{"formula": "TaNiP", "sg": "Pnma", "case": "r2SCAN structure, axes b < a < c", "xc": "r2SCAN meta-GGA", "ballistic conductance per unit area across the (111) plane [×10¹⁵ S/m²]": 0.176}
{"formula": "the gas-phase oxidative addition Ru(C6H6) + NH3 → RuH(C6H6)(NH2)", "xc": "transition-state theory with Eckart tunneling on PW6B95-D3(BJ)//ωB97X-D3(BJ) (ωB97X-V for some structures)", "remark": "the same calculation in ωB97M-V missed its lab check on rates; needs a change of spin, so may be far slower; may be far slower at low pressure", "decadic logarithm of the infinite-pressure rate coefficient in cm³ s⁻¹ molecule⁻¹ for the triplet route at 100 °C": -14.8, "decadic logarithm of the infinite-pressure rate coefficient in cm³ s⁻¹ molecule⁻¹ for the triplet route at 200 °C": -14.3, "decadic logarithm of the infinite-pressure rate coefficient in cm³ s⁻¹ molecule⁻¹ for the triplet route at 300 °C": -13.9, "decadic logarithm of the infinite-pressure rate coefficient in cm³ s⁻¹ molecule⁻¹ for the triplet route at 400 °C": -13.6}
{"formula": "a-InGaZnO4 (cooling rate 3 K/ps)", "case": "O atom (bonded to 2 Ga and 2 Zn; 3.98 Å from the defect) at interstitial H (charge -1; as a hydroxyl; nearest metals Ga at 2.3 Å, Ga at 2.5 Å, In at 2.7 Å, In at 2.9 Å and Ga at 2.9 Å)", "xc": "r2SCAN meta-GGA", "remark": "such values missed their lab check; a learned potential made the glass; it may ionize in a larger cell; metals trap two of the electrons, and in HSE06 such forms are almost never as stable as charge +1; includes a lasting rearrangement of the glass", "¹⁷O C_Q [MHz]": 3.41, "η (EFG)": 0.24}
{"formula": "Si", "case": "substitutional S atom, q = +2, no scattering by free electrons or holes", "xc": "HSE06 (partly with r²SCAN force constants) + T-matrix and Boltzmann transport", "remark": "the same calculation in r2SCAN missed its lab check on dopants that give free carriers; from a small supercell, whose images affect the defect strongly", "phononic thermal conductivity at 300 K with 1 × 10¹⁷ defects per cubic centimeter [W m-1 K-1]": 174, "lattice component of the thermal conductivity at 300 K with 1 × 10¹⁸ defects per cm³ [W m-1 K-1]": 173, "300 K lattice thermal conductivity at a defect density of 1E19 cm-3 [W m-1 K-1]": 167, "κL at 300 K with 1 × 10²⁰ defects/cm³ [W m-1 K-1]": 133, "lattice thermal conductivity κL (300 K, 1e21 defects/cm³) [W m-1 K-1]": 71.3}
{"formula": "O_i defect in amorphous In-Ga-Zn oxide, cation ratio In:Ga:Zn = 1:1:2", "case": "site with a peroxo group for q = 0, binding Ga (1.96 Å) and Zn (2.06 Å) through one O, Ga (1.88 Å) and Zn (1.93 Å) through the other", "xc": "HISS", "remark": "a learned potential made the glass; not checked against measurements, and a related check on crystals missed; a single hole may be bound too weakly; one site in one model", "effective two-electron correlation energy (U_eff) [eV]": -0.90}
{"formula": "Ir(CH2CHCH2)3(ads) → Ir(CH2CHCH2)2(CH2CHCH)(ads) + H(ads) on IrAl(110) with mixed Al/Ir termination", "xc": "harmonic transition-state theory on r²SCAN+rVV10//rev-vdW-DF2", "remark": "the same calculation in rev-vdW-DF2 missed its lab check on barriers; the barrier may be too low, as DFT didn't follow the whole path", "base-10 logarithm of the forward reaction rate constant in s⁻¹ at 200 °C": 10.3, "base-10 logarithm of the forward reaction rate constant in s⁻¹ at 300 °C": 10.8, "base-10 logarithm of the forward reaction rate constant in s⁻¹ at 400 °C": 11.1, "lg(k_rev/s⁻¹) at 300 °C, site-normalised, unit coverages": -15.5, "base-10 logarithm of the reactive sticking coefficient at 300 °C": -0.1}
{"formula": "gas-phase dissociative electron attachment e⁻ + Ti(NMe2) → Ti⁻ + NMe2", "xc": "ωB97M-V//ωB97X-D3(BJ)", "remark": "not checked against measurements; a ground state's spin is unsure", "thermochemical threshold at 0 K [eV]": 2.63}
{"formula": "a-InGaZnO (In:Ga:Zn = 2:3:1)", "case": "O atom (bonded to 1 In and 2 Ga; 3.84 Å from the defect) at interstitial H (charge -1; as a hydroxyl; nearest metals Zn at 2.4 Å, In at 2.5 Å, In at 2.5 Å, In at 2.6 Å and In at 2.9 Å)", "xc": "r2SCAN meta-GGA", "remark": "not checked against measurements; a learned potential made the glass; metals trap two of the electrons, and in HSE06 such forms are almost never as stable as charge +1; includes a lasting rearrangement of the glass; without the cell's charged background, about 0.2 eV higher per unit of positive charge; with the core hole its sign may differ", "initial-state contribution to the O 1s binding energy shift from the average over O atoms in the defect-free film [eV]": 0.34, "initial-state O 1s core-level binding energy shift relative to the same atom in the defect-free structure [eV]": 0.10}
{"formula": "W", "sg": "Im-3m", "case": "I migration by the interstitial mechanism", "xc": "r²SCAN+rVV10 on rescaled r²SCAN geometries", "remark": "not checked against measurements; the small cell strains the interstitial, raising its energy; the small cell strains the saddle, raising its energy", "migration energy for three-dimensional diffusion excluding zero-point energy [eV]": 0.43, "ZPE-corrected 3D migration barrier (ZPE from r2SCAN) [eV]": 0.41}
{"formula": "a-InGaZnO (In:Ga:Zn = 3:1:2)", "case": "O atom (bonded to 3 In and 1 Zn; 3.74 Å from the defect) at an O vacancy holding one H (charge -1; as H on metal; the missing O was bonded to 4 In; nearest metals In at 1.9 Å, In at 2.0 Å, In at 2.3 Å, In at 2.3 Å and Ga at 3.5 Å)", "xc": "r2SCAN meta-GGA", "remark": "such values missed their lab check; a learned potential made the glass; metals trap two of the electrons, and in HSE06 such forms are almost never as stable as charge +1", "¹⁷O C_Q [MHz]": -1.51, "η (EFG)": 0.36}
{"formula": "P42/nmc-phase ZrO2 whose cation sites are 6.25% Sc and whose O sites are 1.56% vacant, the vacancies compensating the dopant", "case": "-3% biaxial strain relative to the polar phase's (111) plane, lowest-energy orientation for this phase, one Zr30Sc2O63 SQS cell", "xc": "r²SCAN+rVV10", "remark": "the tetragonal cell is distorted, and is tetragonal only on average", "average effective coordination number of Sc": 5.9, "mean Sc bond length [angstrom]": 2.134, "average effective coordination number of Zr": 6.4, "mean Zr bond length [angstrom]": 2.137, "average effective coordination number of O": 3.3, "mean O bond length [angstrom]": 2.138}
{"formula": "gas-phase ion-pair formation e⁻ + B(CH2tBu)Cl2 → BCl2⁻ + CH2tBu⁺ (rearranged) + e⁻", "xc": "PBE0-D3(BJ)//ωB97X-D3(BJ)", "remark": "not checked against measurements", "thermochemical threshold at 0 K [eV]": 9.50}
{"formula": "hydroxylated monoclinic ZrO2(-111), with 4.5 bridging OH per nm²", "case": "bis(acetylacetonato)dioxomolybdenum adsorbed, 1.33 nm² cell", "xc": "HSE06-D3(BJ)//r²SCAN+rVV10", "remark": "not checked against measurements; includes a rearrangement of the surface", "molecular adsorption energy (negative if bound) [eV]": -2.16}
{"formula": "perovskite (BaTiO3)_8 containing 1 substitutional Ge at Ti positions", "case": "fully optimized at 0 GPa, space group R3m, pseudocubic axes chosen so that a ≤ b ≤ c", "xc": "PBEsol on r²SCAN+rVV10 geometries", "remark": "this method missed its lab check", "high-frequency dielectric constant along a": 5.93, "relative permittivity at optical frequencies for E ∥ b": 5.93, "ε∞ (E ∥ c)": 5.93}
{"formula": "Si substituting for Co at the coincidence interface of Si-terminated CoSi2(111) with N-terminated WC-type TaN(0001)", "case": "substituting on the most open Co site, one antisite atom per 0.86 nm², matched at 7:12 surface cells, rotated by 10.9°, TaN strained by -2.2% and -2.2%", "xc": "r2SCAN meta-GGA", "remark": "not checked against measurements; an idealized interface, with no sites tried inside the TaN; a lower structure may exist; the clean interface may be only metastable", "ΔE_seg from a substitutional site in bulk CoSi2 (negative = attractive) [eV]": 0.38}
{"formula": "a-InGaZnO (In:Ga:Zn = 1:4:1)", "case": "O atom (bonded to 1 In and 2 Ga at 1.80 to 2.14 Å), quenched structure 1, no defects", "xc": "HSE06 on r²SCAN geometries", "remark": "such values missed their lab check; a learned potential made the glass", "¹⁷O C_Q [MHz]": 5.70}
{"formula": "an isolated pair of neutral Tc and Hf atoms", "case": "lowest electronic state found", "xc": "scalar-relativistic r²SCAN", "ε_HOMO(R = 0.8 Å) [eV]": -2.49, "ε_HOMO(R = 0.9 Å) [eV]": -2.68, "ε_HOMO(R = 1 Å) [eV]": -2.77, "ε_HOMO(R = 1.1 Å) [eV]": -2.84, "ε_HOMO(R = 1.2 Å) [eV]": -2.93, "ε_HOMO(R = 1.3 Å) [eV]": -3.07}
{"formula": "alpha-Al2O3", "sg": "R-3c, #167", "case": "Rh replacing Al, net spin moment: 2 μB for charge -2, 1 μB for charge -3", "xc": "r2SCAN meta-GGA", "remark": "one charge is never the lowest (negative U); one vibration describes it poorly; such values missed their lab check", "Huang–Rhys S of the final charge state -2 after a vertical transition at the geometry of charge state -3": 80, "effective phonon energy ħΩ in charge state -2, along the -2/-3 configuration coordinate [meV]": 32, "effective phonon energy ħΩ in charge state -3, along the -2/-3 configuration coordinate [meV]": 42, "emission FWHM at 0 K for hole capture in charge state -3 [eV]": 0.59}
{"formula": "SiH3 coadsorbed with acac on Rh(111) (acac preadsorbed at 1.9 nm⁻²)", "case": "1.57 nm² cell, acac: acetylacetonate", "xc": "r²SCAN+rVV10//rev-vdW-DF2", "remark": "the same calculation in rev-vdW-DF2 missed its lab check on clean surfaces; an adsorbed state may be short-lived; the slab's lower magnetic state isn't used", "reaction energy of formation from gaseous SiH4 and gaseous H2 [eV]": -2.31}
{"formula": "AlTa2C MAX phase", "xc": "r²SCAN+SOC", "remark": "not checked against measurements", "ballistic conductance per unit area across the (0001) plane [×10¹⁵ S/m²]": 0.214, "ballistic conductance per unit area across the (10-10) plane [×10¹⁵ S/m²]": 0.622, "ballistic conductance per unit area across the (11-20) plane [×10¹⁵ S/m²]": 0.642, "ballistic conductance per unit area across the (10-11) plane [×10¹⁵ S/m²]": 0.614, "orientation-averaged ballistic conductance per unit area [×10¹⁵ S/m²]": 0.526}
{"formula": "the reaction NH3* + O* → NH2* + OH* on Co(0001)", "xc": "optB88-vdW//rev-vdW-DF2", "remark": "the same calculation in rev-vdW-DF2 missed its lab check; a lower minimum lies just before the saddle", "ETS − EIS, with the reactants adsorbed separately as the initial state [eV]": 0.90}
{"formula": "In-Ga-O in the amorphous phase (In:Ga at. ratio 3:1)", "case": "Ga atom (bonded to 4 O; 2.42 Å from the defect) at interstitial H (charge -1; as a hydroxyl; nearest metals Ga at 2.4 Å, Ga at 2.5 Å, In at 2.7 Å, Ga at 2.8 Å and In at 3.0 Å)", "xc": "r2SCAN meta-GGA", "remark": "such values missed their lab check; a learned potential made the glass; it may ionize in a larger cell; metals trap two of the electrons, and in HSE06 such forms are almost never as stable as charge +1; includes a lasting rearrangement of the glass", "C_Q(⁷¹Ga) [MHz]": 14.4, "η (EFG)": 0.33}
{"formula": "WC", "sg": "P-6m2, #187", "case": "Mn diffusion by exchange with a vacancy, W-site substitutional–vacancy pair, vacancy also on the W site", "xc": "PBEsol on r²SCAN geometries", "remark": "not checked against measurements; activation energies built on it missed their lab check", "migration barrier within the (001) plane [eV]": 3.97, "upper bound on the barrier to 3D long-range migration, Em [eV]": 4.27, "highest transition-state energy among the impurity hops, referenced to the ground-state impurity–vacancy complex [eV]": 3.18}
{"formula": "interstitial Ti in amorphous Cu50Ta50", "case": "initially placed in the largest voids and relaxed, averaged over sites", "xc": "r2SCAN meta-GGA", "remark": "not checked against measurements; a learned potential made the glass", "heat of solution relative to bulk Ti [eV]": 0.42}
{"formula": "Pb at the Σ7 symmetric tilt GB with (321) boundary plane and [-111] rotation axis in fcc Au", "case": "replacing gold 1.4 Å from the grain-boundary plane, one solute atom for every 0.95 nm²", "xc": "r2SCAN meta-GGA", "remark": "this method missed its lab check", "ΔE_seg (bulk Au substitutional reference, negative = exothermic segregation) [eV]": -0.63}
{"formula": "gaseous TaMeCl2⁻", "case": "doublet, anion of: dichloro(methyl)tantalum", "xc": "B2GP-PLYP-D3(BJ)//ωB97X-D3(BJ)", "remark": "a ground state's spin is unsure", "electronic energy of the quartet relative to the doublet [eV]": 0.14}
{"formula": "amorphous AlOF", "case": "reaction AlH* + 2 F* → Al vacancy + AlHF2(g) at a top Al atom (originally bonded to 4 F and 2 O), in a rebuilt form of the surface, 1.39 nm² cell", "xc": "HSE06-D3(BJ)//r²SCAN+rVV10", "remark": "not checked against measurements; one site of one small amorphous model", "E_des(etch product) [eV]": 4.93}
{"formula": "ZnTe", "sg": "F-43m", "case": "Fe on Zn's site, with the pure elements as reservoirs", "xc": "r²SCAN+rVV10 with HSE06 band edges", "remark": "not checked against measurements", "midgap formation energy [eV]": 1.30, "most stable charge state with the Fermi level at midgap [e]": 0.00}
{"formula": "gaseous AlCl(SMe)⁺", "case": "singlet, cation of: chloro(methanethiolato)aluminium", "xc": "ωB97X-D3(BJ)", "ZPE correction [eV]": 1.129, "harmonic wavenumber of the lowest-frequency vibration [1/cm]": 75, "highest vibrational frequency in the harmonic approximation [1/cm]": 3219}
{"formula": "wurtzite GaN", "sg": "P63mc", "case": "Na on Ga's site, net spin 2 μB at charge 0 and 1 μB at charge -1", "xc": "HISS + one-dimensional multiphonon theory with HSE06 coupling", "remark": "from an extrapolated curve; other routes probably dominate; depends on where the coupling is taken; such values missed their lab check badly, and real capture can be far faster", "direct nonradiative multiphonon hole capture cross section at T = 300 K, initial charge state -1 [cm²]": 1.9e-15}
{"formula": "a shorted capacitor of wurtzite Al0.67Sc0.33N (0001) between Hf-ended HfN(111) electrodes", "case": "8 cation planes thick, ordered alloy with zigzag chains of the rarer cation, rock-salt HfN strained to fit the film, abrupt single-domain model", "xc": "RPBE on r²SCAN+rVV10 geometries", "remark": "not checked against measurements; a band edge is near the Fermi level in r2SCAN+rVV10, so carriers may spill into the film", "out-of-plane electric field in the film (negative when opposite to the polarization) [MV/cm]": -2.4}
{"formula": "a shorted capacitor of wurtzite AlN (0001) between SrO-ended SrRuO3(001) electrodes", "case": "8 cation planes thick, cubic perovskite SrRuO3 strained to fit the film, abrupt single-domain model, planes counted from the interface that the polarization points away from", "xc": "r²SCAN+rVV10", "remark": "not checked against measurements; an electrode reconstructed", "g(EF) for cation layer 7 [per eV per cation]": 0.00017, "g(EF) for cation layer 8 [per eV per cation]": 0.00088}